[GAM] CrRu8 [I4/mmm]: N(E) within ~0.2 eV of E_F = 1.286 states/eV per atom
[SOGGA] rhombohedral intermetallic Co5PdNi2 [R3m, no. 160], under 10 GPa: N(E) within ~0.2 eV of E_F = 1.165 states/eV per atom, spin polarization near the Fermi level = -71.89 %, largest single-site spin moment (m_max) = 1.702 Bohr magnetons
[r²SCAN] Ni3S [C2/m], +5.4% shear strain between [010] and [100]: N(E) within ~0.2 eV of E_F = 0.920 states/eV per atom, ΔE vs. the undeformed cell = 5.871 meV atom⁻¹, tangential stress = 2.973 GPa
[r²SCAN] hexagonal tricobalt nitride: N(E) within ~0.2 eV of E_F = 0.934 states/eV per atom, spin polarization near the Fermi level = -68.93 %, largest single-site spin moment (m_max) = 1.313 Bohr magnetons